Computed values

| Crystal | System | Theory | Remark | Result |
|---|---|---|---|---|
| 2-atom Rh nanocluster on the (101) face of α-cristobalite SiO₂ carrying 2.4 Me3SiO groups/nm² and 2.4 OH groups/nm² | putative global minimum, unreacted with the surface | rev-vdW-DF2 | the same calculation in r2SCAN+rVV10 missed its lab check; may include a change of the surface itself; an atom lies within the surface; rests on an intact structure that is metastable against reacting with the surface; the flat form isn't level | E_form per atom (vs. bulk metal) 3.57 eV; per-atom atomisation energy of the adsorbed cluster into gas-phase atoms, leaving the clean slab 2.55 eV |
| 3-atom Co cluster on Si(100)-(2×1):H with one H on each dimer atom | most stable structure found, including reactions with the surface | r²SCAN+rVV10 | this method missed its lab check; an atom lies within the surface; it reacts with the surface, and a lower structure may well be missing; the reference is hcp Co, though this method puts fcc lower | E_form per atom (vs. bulk metal) 1.21 eV |
| a 3-atom Ta cluster on a free monolayer of MoS2, with one top S in 16 missing | lowest form found, unreacted with the surface | DFT (PBEsol) | the same calculation in r2SCAN+rVV10 missed its lab check; rests on an intact structure that is metastable against reacting with the surface; the flat form isn't level | E_form per atom (vs. bulk metal) 2.43 eV; per-atom atomisation energy of the adsorbed cluster into gas-phase atoms, leaving the clean slab 6.50 eV |
| Ru_6/TiN(111)-Ti (clean surface, Ti-terminated) | putative global minimum, unreacted with the surface | DFT (PBEsol) | the same calculation in r2SCAN+rVV10 missed its lab check; a much lower form may have been missed; a larger cell may hold a lower, longer shape; the slab's magnetism may be an artefact | E_form per atom (vs. bulk metal) 0.37 eV; per-atom atomisation energy of the adsorbed cluster into gas-phase atoms, leaving the clean slab 7.40 eV; fragmentation energy into adsorbed clusters of 4 and 2 atoms 0.16 eV; fragmentation energy into adsorbed clusters of 3 and 3 atoms 0.02 eV |
| 3-atom Rh cluster on chlorinated monoclinic HfO2(-111), with 2.3 terminal Cl and 6.9 bridging Cl per nm² | most stable structure found, including reactions with the surface | DFT (PBEsol) | the same calculation in r2SCAN+rVV10 missed its lab check; an atom lies within the surface; it reacts with the surface, and a lower structure may well be missing | E_form per atom (vs. bulk metal) 1.64 eV; per-atom atomisation energy of the adsorbed cluster into gas-phase atoms, leaving the clean slab 5.04 eV |
| Co_6/β-Si₃N₄(0001) (bare surface) | putative global minimum, unreacted with the surface | r²SCAN+rVV10 | this method missed its lab check; the surface is metastable, as it has a lower form; the reference is hcp Co, though this method puts fcc lower | E_form per atom (vs. bulk metal) 0.44 eV |